PBEsol gives VCo<sub>2</sub>Ge [Fm-3m] (P = 8 GPa) a lattice constant a of 5.628 Å, a density of 8.998 g/cm³, a mean distance to the nearest neighbour of 2.437 Å, a shortest distance from Ge to its first shell of neighbours of 2.437 Å, a longest distance from Ge to its first shell of neighbours of 2.437 Å and a change in volume of -3.282 %. LAK gives CdAgPO4 [Cmcm] a theoretical smallest direct gap of 2.462 eV. MACE-MPA-0 (machine-learned potential) predicts that SnC<sub>4</sub>Si [P3m1] (remark: without LO-TO splitting) has a highest zone-center phonon frequency of 1096 cm⁻¹. LDA predicts that Cs<sub>2</sub>SnGeCl<sub>6</sub> [P4/mmm] (P = 8 GPa) has a volume of 24.9 Å³ per atom. PBEsol gives TaCoAl<sub>10</sub> [R-3] ((0001) plane strained biaxially by -2.4%, remaining dimensions unchanged) a density of states within about 0.4 eV of the Fermi level of 0.342 states/eV per atom, an energy relative to the unstrained cell of 14.76 meV/atom and a mean in-plane stress, positive in tension of -6.878 GPa. PBEsol gives Si<sub>4</sub>C<sub>3</sub>Ge [Cm] ([100] axis strained uniaxially by -3%) a lattice constant a of 11.95 Å, a lattice constant b of 3.214 Å, a lattice constant c of 5.746 Å, a density of 3.704 g/cm³, a mean distance to the nearest neighbour of 1.944 Å and a shortest distance from Si to its first shell of neighbours of 1.872 Å. PBEsol predicts that La<sub>2</sub>Al<sub>3</sub>Pb [Pmm2] has a volume of 25.7 Å³ per atom. PBEsol gives CrMoN2 [Pmm2] a lowest optical phonon at the zone centre (negative if imaginary) of 185.9 cm⁻¹. B3LYP predicts that RbNiCl<sub>3</sub> [P6<sub>3</sub>/mmc] (ε<sub>biax</sub> = -2.25% in the (0001) plane) has a net magnetic moment of 0.40 μB per atom. r2SCAN+D3(BJ) predicts that Ga<sub>2</sub>PAs [P3m1] (ε<sub>biax</sub> = -3% in the (10-10) plane) has a volume of 20.3 Å³ per atom. PET-MAD-S 1.6 (machine-learned potential) predicts that AgBiPBr [Pm] (P = 1.5 GPa) has a volume of 24.2 Å³ per atom. PBEsol predicts that LiAlPtSn [F-43m] has a volume of 16.0 Å³ per atom.